Computed values

formula	symmetry	system	method	remark	result
4H-silicon carbide	P6<sub>3</sub>mc	Zn<sub>C</sub>, 4H polytype, hexagonal (h) C site, charge -1, 1 unpaired electron, no free-carrier scattering, averaged over directions	r²SCAN + T-matrix and Boltzmann transport	this method missed its lab check on dopants that give free carriers; the defect's scattering is probably a little low; leaves out scattering by the defect's spin or reorientation; rough, as it's largely extrapolated to long waves; rough, as its electronic state depends on the k-points	lattice thermal conductivity κ<sub>L</sub> (300 K, 1e21 defects/cm³) 40.2 W m⁻¹ K⁻¹
rutile tin dioxide	P4<sub>2</sub>/mnm	In<sub>Sn</sub>, charge -1, no free-carrier scattering, averaged over directions	HSE06 (partly with r²SCAN force constants) + T-matrix and Boltzmann transport	the same calculation in r2SCAN missed its lab check on dopants that give free carriers; the defect's scattering is probably a little low	lattice thermal conductivity (LTC) with 1 × 10^17 defects/cm^3 at T = 300 K 47.7 W m⁻¹ K⁻¹; lattice thermal conductivity (LTC) with 1 × 10^18 defects/cm^3 at T = 300 K 47.7 W m⁻¹ K⁻¹; lattice thermal conductivity at 300 K for a defect concentration of 1 × 10¹⁹ cm⁻³ 47.4 W m⁻¹ K⁻¹; lattice thermal conductivity at 300 K for a defect concentration of 1 × 10²⁰ cm⁻³ 44.8 W m⁻¹ K⁻¹; lattice thermal conductivity κ<sub>L</sub> (300 K, 1e21 defects/cm³) 33.1 W m⁻¹ K⁻¹
zinc-blende Ge<sub>0.5</sub>Si<sub>0.5</sub>	F-43m	P<sub>Si</sub>, ordered model, charge +1, no free-carrier scattering, 1e20 defects/cm³	PBEsol (partly with r²SCAN force constants) + T-matrix and Boltzmann transport	the same calculation in r2SCAN missed its lab check on dopants that give free carriers; the real, disordered material conducts heat much less well	κ<sub>lat</sub> at 300 K with boundary scattering (L = 20 nm) 9.17 W m⁻¹ K⁻¹; κ<sub>lat</sub> at 300 K with boundary scattering (L = 100 nm) 23.8 W m⁻¹ K⁻¹; κ<sub>lat</sub> at 300 K with boundary scattering (L = 1000 nm) 54.7 W m⁻¹ K⁻¹
zinc-blende boron arsenide	-	vacancy on B's site, charge -3, no free-carrier scattering	HSE06 (partly with r²SCAN force constants) + T-matrix and Boltzmann transport	the same calculation in r2SCAN missed its lab check on dopants that give free carriers; from a small supercell, whose images affect the defect strongly; a lower structure may have been missed; this charge state may not be the stable one	lattice thermal conductivity (LTC) with 1 × 10^17 defects/cm^3 at T = 300 K 1560 W m⁻¹ K⁻¹; lattice thermal conductivity (LTC) with 1 × 10^18 defects/cm^3 at T = 300 K 1180 W m⁻¹ K⁻¹; lattice thermal conductivity at 300 K for a defect concentration of 1 × 10¹⁹ cm⁻³ 424 W m⁻¹ K⁻¹; lattice thermal conductivity at 300 K for a defect concentration of 1 × 10²⁰ cm⁻³ 120 W m⁻¹ K⁻¹; lattice thermal conductivity κ<sub>L</sub> (300 K, 1e21 defects/cm³) 43.4 W m⁻¹ K⁻¹
rhombohedral indium gallium zinc oxide	R3m	H<sub>O</sub>, ordered model, (1 Ga + 3 Zn)-coordinated O site, charge +1, no free-carrier scattering, 1e20 defects/cm³, averaged over directions	HSE06 (partly with r²SCAN force constants) + T-matrix and Boltzmann transport	the same calculation in r2SCAN missed its lab check on dopants that give free carriers; the defect's scattering is probably a little low; the real, disordered material conducts heat much less well	κ<sub>lat</sub> at 300 K with boundary scattering (L = 20 nm) 5.05 W m⁻¹ K⁻¹; κ<sub>lat</sub> at 300 K with boundary scattering (L = 100 nm) 8.43 W m⁻¹ K⁻¹; κ<sub>lat</sub> at 300 K with boundary scattering (L = 1000 nm) 14.3 W m⁻¹ K⁻¹
aluminum arsenide	-	Al-site vanadium, neutral, 2 unpaired electrons	HSE06 (partly with r²SCAN force constants) + T-matrix and Boltzmann transport	the same calculation in r2SCAN missed its lab check; leaves out scattering by the defect's spin or reorientation	lattice thermal conductivity (LTC) with 1 × 10^17 defects/cm^3 at T = 300 K 100 W m⁻¹ K⁻¹; lattice thermal conductivity (LTC) with 1 × 10^18 defects/cm^3 at T = 300 K 98.9 W m⁻¹ K⁻¹; lattice thermal conductivity at 300 K for a defect concentration of 1 × 10¹⁹ cm⁻³ 90.0 W m⁻¹ K⁻¹; lattice thermal conductivity at 300 K for a defect concentration of 1 × 10²⁰ cm⁻³ 56.2 W m⁻¹ K⁻¹; lattice thermal conductivity κ<sub>L</sub> (300 K, 1e21 defects/cm³) 22.5 W m⁻¹ K⁻¹
cubic carbon	Fd-3m	Zn<sub>C</sub>, charge -2, no free-carrier scattering, 1e20 defects/cm³	PBEsol (partly with r²SCAN force constants) + T-matrix and Boltzmann transport	the same calculation in r2SCAN missed its lab check on dopants that give free carriers; from a small supercell, whose images affect the defect strongly	κ<sub>lat</sub> at 300 K with boundary scattering (L = 20 nm) 63.3 W m⁻¹ K⁻¹; κ<sub>lat</sub> at 300 K with boundary scattering (L = 100 nm) 167 W m⁻¹ K⁻¹; κ<sub>lat</sub> at 300 K with boundary scattering (L = 1000 nm) 310 W m⁻¹ K⁻¹
wurtzite BeO	P63mc	H on O's site, charge -1, H relaxed off the site, like an interstitial beside a vacancy, no free-carrier scattering, 1e20 defects/cm³, averaged over directions	PBEsol (partly with r²SCAN force constants) + T-matrix and Boltzmann transport	the same calculation in r2SCAN missed its lab check on dopants that give free carriers; the defect's scattering is probably a little low	κ<sub>lat</sub> at 300 K with boundary scattering (L = 20 nm) 41.1 W m⁻¹ K⁻¹; κ<sub>lat</sub> at 300 K with boundary scattering (L = 100 nm) 82.5 W m⁻¹ K⁻¹; κ<sub>lat</sub> at 300 K with boundary scattering (L = 1000 nm) 129 W m⁻¹ K⁻¹
aluminum nitride	-	Hf<sub>Al</sub>, charge +1, no free-carrier scattering, 1e20 defects/cm³, averaged over directions	PBEsol (partly with r²SCAN force constants) + T-matrix and Boltzmann transport	the same calculation in r2SCAN missed its lab check on dopants that give free carriers	phonon thermal conductivity at 300 K with the defect's mass mismatch but unchanged force constants 113 W m⁻¹ K⁻¹
monoclinic hafnium oxide	-	P<sub>Hf</sub>, charge +1, P relaxed off the site, no free-carrier scattering, 1e20 defects/cm³, averaged over directions	HSE06 (partly with r²SCAN force constants) + T-matrix and Boltzmann transport	the same calculation in r2SCAN missed its lab check on dopants that give free carriers; the host's anharmonic force constants fit less well than usual	phonon thermal conductivity at 300 K with the defect's mass mismatch but unchanged force constants 12.3 W m⁻¹ K⁻¹
β-silicon nitride	-	Ge<sub>Si</sub>, charge -2, Ge relaxed off the site, like an interstitial beside a vacancy, no free-carrier scattering, 1e20 defects/cm³, averaged over directions	PBEsol (partly with r²SCAN force constants) + T-matrix and Boltzmann transport	the same calculation in r2SCAN missed its lab check on dopants that give free carriers; the defect's scattering is probably a little low; may not be converged in the phonon mesh; this method makes the pure crystal's conductivity far too high	κ<sub>lat</sub> at 300 K with boundary scattering (L = 20 nm) 15.3 W m⁻¹ K⁻¹; κ<sub>lat</sub> at 300 K with boundary scattering (L = 100 nm) 26.7 W m⁻¹ K⁻¹; κ<sub>lat</sub> at 300 K with boundary scattering (L = 1000 nm) 43.2 W m⁻¹ K⁻¹
zinc oxide	-	F<sub>O</sub>, charge +1, no free-carrier scattering, 1e20 defects/cm³, averaged over directions	HSE06 (partly with r²SCAN force constants) + T-matrix and Boltzmann transport	the same calculation in r2SCAN missed its lab check on dopants that give free carriers	phonon thermal conductivity at 300 K with the defect's mass mismatch but unchanged force constants 54.1 W m⁻¹ K⁻¹
rutile germanium dioxide	P4<sub>2</sub>/mnm	N<sub>O</sub>, neutral, 1 unpaired electron, averaged over directions	PBEsol (partly with r²SCAN force constants) + T-matrix and Boltzmann transport	the same calculation in r2SCAN missed its lab check; leaves out scattering by the defect's spin or reorientation	lattice thermal conductivity (LTC) with 1 × 10^17 defects/cm^3 at T = 300 K 44.9 W m⁻¹ K⁻¹; lattice thermal conductivity (LTC) with 1 × 10^18 defects/cm^3 at T = 300 K 44.9 W m⁻¹ K⁻¹; lattice thermal conductivity at 300 K for a defect concentration of 1 × 10¹⁹ cm⁻³ 44.8 W m⁻¹ K⁻¹; lattice thermal conductivity at 300 K for a defect concentration of 1 × 10²⁰ cm⁻³ 43.4 W m⁻¹ K⁻¹; lattice thermal conductivity κ<sub>L</sub> (300 K, 1e21 defects/cm³) 34.9 W m⁻¹ K⁻¹
zinc-blende InP	F-43m	Sb on In's site, charge +2, no free-carrier scattering, 1e20 defects/cm³	HSE06 (partly with r²SCAN force constants) + T-matrix and Boltzmann transport	the same calculation in r2SCAN missed its lab check on dopants that give free carriers; the defect's scattering is probably a little low	LTC at 300 K with the defect modelled solely by changes in interatomic force constants 44.3 W m⁻¹ K⁻¹
gallium arsenide	-	Ni<sub>i</sub>, neutral	HSE06 (partly with r²SCAN force constants) + T-matrix and Boltzmann transport	the same calculation in r2SCAN missed its lab check	lattice thermal conductivity (LTC) with 1 × 10^17 defects/cm^3 at T = 300 K 46.1 W m⁻¹ K⁻¹; lattice thermal conductivity (LTC) with 1 × 10^18 defects/cm^3 at T = 300 K 45.6 W m⁻¹ K⁻¹; lattice thermal conductivity at 300 K for a defect concentration of 1 × 10¹⁹ cm⁻³ 41.7 W m⁻¹ K⁻¹; lattice thermal conductivity at 300 K for a defect concentration of 1 × 10²⁰ cm⁻³ 27.5 W m⁻¹ K⁻¹; lattice thermal conductivity κ<sub>L</sub> (300 K, 1e21 defects/cm³) 12.6 W m⁻¹ K⁻¹
monoclinic zirconia	P2<sub>1</sub>/c	N<sub>O</sub>, threefold O site, charge -1, no free-carrier scattering, 1e20 defects/cm³, averaged over directions	PBEsol (partly with r²SCAN force constants) + T-matrix and Boltzmann transport	the same calculation in r2SCAN missed its lab check on dopants that give free carriers; the defect's scattering is probably a little low; the host's anharmonic force constants fit less well than usual	LTC at 300 K with the defect modelled solely by changes in interatomic force constants 10.5 W m⁻¹ K⁻¹